First-principles data

## BiSbTe3 (space group P2/m), Cr interstitial, ordered structure, atoms exchanged with the bulk elements
r2SCAN+rVV10 with HSE06 band edges results
remark: an unsure finite-size correction; a lower state may be missing; not checked against measurements
defect formation energy E^f for a mid-gap Fermi level: 0.51 eV
favored charge state for the Fermi level at the gap center: 1 e

## cubic BAs (space group F-43m), Mn on B's site, with the pure elements as reservoirs
rev-vdW-DF2 with HSE06 band edges results
remark: not checked against measurements
defect formation energy E^f for a mid-gap Fermi level: 2.77 eV
favored charge state for the Fermi level at the gap center: 0.00 e

## Ge4Se3S (space group P-1), P on S's site, an ordered alloy, with the pure elements as reservoirs
r2SCAN+rVV10 with HSE06 band edges results
remark: not checked against measurements
defect formation energy E^f for a mid-gap Fermi level: 0.90 eV
favored charge state for the Fermi level at the gap center: -1 e

## Bi3SbTe6 (space group R-3m), As interstitial, ordered structure, atoms exchanged with the bulk elements
rev-vdW-DF2 with HSE06 band edges results
remark: a lower state may be missing; not checked against measurements
defect formation energy E^f for a mid-gap Fermi level: 1.56 eV
favored charge state for the Fermi level at the gap center: 3 e

## ordered Ga0.75Al0.25P (space group P-43m), Ir incorporated on the Ga sublattice, ordered structure, atoms exchanged with the bulk elements
rev-vdW-DF2 with HSE06 band edges results
remark: a lower state may be missing; not checked against measurements
defect formation energy E^f for a mid-gap Fermi level: 1.97 eV
favored charge state for the Fermi level at the gap center: 0.00 e

## galena (lead(II) sulfide), Li interstitial, atoms exchanged with reservoirs of the pure elements
HSE06 hybrid DFT results
remark: a lower state may be missing; not checked against measurements
defect formation energy E^f for a mid-gap Fermi level: -0.80 eV
favored charge state for the Fermi level at the gap center: 1 e
defect formation energy at the valence band maximum (q = +1): -1.20 eV

## zinc-blende boron phosphide, Pt incorporated on the B sublattice, atoms exchanged with reservoirs of the pure elements
r2SCAN with HSE06 band edges results
remark: not checked against measurements
defect formation energy E^f for a mid-gap Fermi level: 3.56 eV
favored charge state for the Fermi level at the gap center: 0.00 e

## ordered Mg0.5Zn0.5Se (space group P-4m2), S incorporated on the Se sublattice, ordered structure, atoms exchanged with the bulk elements
HSE06 hybrid DFT results
remark: not checked against measurements
defect formation energy E^f for a mid-gap Fermi level: -0.25 eV
favored charge state for the Fermi level at the gap center: 0.00 e
defect formation energy at the valence band maximum (q = 0): -0.25 eV

## 1T-hafnium disulfide, K interstitial, atoms exchanged with reservoirs of the pure elements
HSE06 hybrid DFT results
remark: a lower state may be missing; not checked against measurements
defect formation energy E^f for a mid-gap Fermi level: -0.76 eV
favored charge state for the Fermi level at the gap center: 1 e
defect formation energy at the valence band maximum (q = +1): -1.70 eV

## Si2CN4 (space group Aea2), Co on Si's site, with the pure elements as reservoirs
rev-vdW-DF2 with HSE06 band edges results
remark: not checked against measurements
defect formation energy E^f for a mid-gap Fermi level: 4.73 eV
favored charge state for the Fermi level at the gap center: -1 e

## tetragonal BaTiO3 (space group P4mm), Bi on Ba's site, with the pure elements as reservoirs
rev-vdW-DF2 with HSE06 band edges results
remark: the perfect host is probably unstable at 0 K; not checked against measurements
defect formation energy E^f for a mid-gap Fermi level: 3.80 eV
favored charge state for the Fermi level at the gap center: 1 e

## GaAlSb2 (space group P-4m2), C on Al's site, an ordered alloy, with the pure elements as reservoirs
rev-vdW-DF2 with HSE06 band edges results
remark: not checked against measurements
defect formation energy E^f for a mid-gap Fermi level: 4.02 eV
favored charge state for the Fermi level at the gap center: 1 e

## YAl3N4 (space group Cm), Sr incorporated on the Y sublattice, ordered structure, atoms exchanged with the bulk elements
HSE06 hybrid DFT results
remark: a hybrid suits this metal reservoir poorly; not checked against measurements
defect formation energy E^f for a mid-gap Fermi level: 3.97 eV
favored charge state for the Fermi level at the gap center: -1 e
defect formation energy at the valence band maximum (q = +3): 3.19 eV
defect formation energy at the valence band maximum (q = +1): 4.20 eV
defect formation energy at the valence band maximum (q = 0): 4.78 eV
defect formation energy at the valence band maximum (q = -1): 5.84 eV

## ordered PbZr0.5Ti0.5O3 (space group R3m), Co incorporated on the Ti sublattice, atoms exchanged with reservoirs of the pure elements
r2SCAN with HSE06 band edges results
remark: not checked against measurements
defect formation energy E^f for a mid-gap Fermi level: 6.75 eV
favored charge state for the Fermi level at the gap center: -1 e

## sphalerite zinc selenide, I incorporated on the Se sublattice, atoms exchanged with reservoirs of the pure elements
rev-vdW-DF2 with HSE06 band edges results
remark: not checked against measurements
defect formation energy E^f for a mid-gap Fermi level: 0.82 eV
favored charge state for the Fermi level at the gap center: 1 e

## InAl3P4 (space group P-43m), interstitial Cl, an ordered alloy, with the pure elements as reservoirs
HSE06 hybrid DFT results
remark: a lower state may be missing; not checked against measurements
defect formation energy E^f for a mid-gap Fermi level: 1.89 eV
favored charge state for the Fermi level at the gap center: 1 e
defect formation energy at the valence band maximum (q = +1): 0.69 eV
defect formation energy at the valence band maximum (q = -1): 3.43 eV

## rhombohedral bismuth telluride (space group R-3m), Se incorporated on the Te sublattice, Wyckoff 3a site with 6 Bi neighbours, mean distance 3.27 Å, chemical potentials set to the elemental phases
r2SCAN+rVV10 with HSE06 band edges results
remark: not checked against measurements
defect formation energy E^f for a mid-gap Fermi level: -0.26 eV
favored charge state for the Fermi level at the gap center: 0.00 e

## ordered AlSb0.5As0.5 (space group P-4m2), Zn incorporated on the Al sublattice, ordered structure, atoms exchanged with the bulk elements
HSE06 hybrid DFT results
remark: not checked against measurements
defect formation energy E^f for a mid-gap Fermi level: 0.63 eV
favored charge state for the Fermi level at the gap center: -1 e
defect formation energy at the valence band maximum (q = -1): 1.30 eV

## cristobalite-like germanium diselenide (space group I-42d), Ag interstitial, atoms exchanged with reservoirs of the pure elements
r2SCAN+rVV10 with HSE06 band edges results
remark: a lower state may be missing; not checked against measurements
defect formation energy E^f for a mid-gap Fermi level: 0.23 eV
favored charge state for the Fermi level at the gap center: 1 e

## ordered In0.25Al0.75As (space group P-43m), Zn incorporated on the In sublattice, ordered structure, atoms exchanged with the bulk elements
HSE06 hybrid DFT results
remark: not checked against measurements
defect formation energy E^f for a mid-gap Fermi level: 0.10 eV
favored charge state for the Fermi level at the gap center: -1 e
defect formation energy at the valence band maximum (q = -1): 1.18 eV

## InAlP2 (space group P-4m2), K on In's site, with the pure elements as reservoirs
HSE06 hybrid DFT results
remark: not checked against measurements
defect formation energy E^f for a mid-gap Fermi level: 3.29 eV
favored charge state for the Fermi level at the gap center: -1 e
defect formation energy at the valence band maximum (q = +1): 3.19 eV
defect formation energy at the valence band maximum (q = 0): 3.61 eV
defect formation energy at the valence band maximum (q = -1): 4.42 eV
defect formation energy at the valence band maximum (q = -2): 5.60 eV

## HfO2 (space group P42/nmc), Ag on Hf's site, with the pure elements as reservoirs
rev-vdW-DF2 with HSE06 band edges results
remark: not checked against measurements
defect formation energy E^f for a mid-gap Fermi level: 9.34 eV
favored charge state for the Fermi level at the gap center: -3 e

## ferroelectric LiTaO3 (space group R3c), interstitial P, with the pure elements as reservoirs
HSE06 hybrid DFT results
remark: a lower state may be missing; an unsure finite-size correction; not checked against measurements
defect formation energy E^f for a mid-gap Fermi level: -1.55 eV

## luzonite Ga0.75Al0.25As, Ta incorporated on the Ga sublattice, ordered structure, atoms exchanged with the bulk elements
r2SCAN with HSE06 band edges results
remark: not checked against measurements
defect formation energy E^f for a mid-gap Fermi level: 2.32 eV
favored charge state for the Fermi level at the gap center: 0.00 e